DFT results

WMo2S6, sheet by HSE06 => ionisation energy 6.3 eV
GeSb2Te4, sheet, +1% uniaxial strain along a shortest lattice vector by HSE06@PBE (remark: doubtful) => ionisation energy 5.2 eV
vanadium oxymonochloride, atomically thin sheet, +2.4% in-plane biaxial strain by r2SCAN => ionisation energy 5.9 eV
GeBiSbSe4, atomically thin sheet by sX-LDA (remark: doubtful) => ionisation energy 6.2 eV
indium tribromide, atomically thin sheet by LDA => ionisation energy 7.4 eV
Hf3TeSeS4, atomically thin sheet by r2SCAN => ionisation energy 6.1 eV
Ge2SSe3, atomically thin sheet by PBEsol (remark: doubtful) => ionisation energy 5.9 eV
AmOBr, sheet, +2.25% biaxial strain in its plane by LDA+U+SOC => ionisation energy 6.5 eV